First-principles data

Crystal & Symmetry & Case & Functional & Remark & net atomic charge of Au from Bader analysis, defect charge state +5 [e] & net atomic charge of Au from Bader analysis, defect charge state +4 [e] & net atomic charge of Au from Bader analysis, defect charge state -2 [e] & net atomic charge of Au from Bader analysis, defect charge state -3 [e] \\
\hline
cubic La2O3 & Ia-3 & interstitial Au & DFT (r2SCAN) & this charge state isn't settled & 1.46 & 1.06 & -0.69 & -0.70 \\